| compound | space group | system | method | remark | result |
|---|---|---|---|---|---|
| LaMoN$_3$ | R-3c, no. 167 | - | r²SCAN | - | V/N 13 Å3/atom |
| Cs$_2$O$_2$ (cesium peroxide) | Immm, no. 71 | - | r²SCAN+rVV10 | - | G 6 GPa; tensile modulus 18 GPa |
| InGaTe$_2$ | R3m, no. 160 | - | HSE | - | calculated smallest direct band-gap energy E$_g$,dir 1.07 eV; calculated E$_g$ (with SOC) 0.95 eV |
| KPb$_5$ScO$_{12}$ | Cm, no. 8 | - | r²SCAN+rVV10 | - | E$_{form}$ -1.5 eV atom⁻¹ |
| Ta2Ru4SnGe | P4/mmm | (111) surface | r²SCAN | - | γ$_{surf}$ 2.1 J/m² |
| GeSi$_3$H$_2$Br$_2$ | Pm, no. 6 | - | r²SCAN+rVV10 | - | V/N 22 Å3/atom |
| Cs$_2$PbO$_3$ | Cmcm, no. 63 | - | HSEsol | - | V/N 22 Å3/atom |
| Rb$_3$CoSe$_3$ (201) surface | Cmce, no. 64 | - | r²SCAN+rVV10 | perhaps lowered by a distortion | γ$_{surf}$ 0.3 J/m² |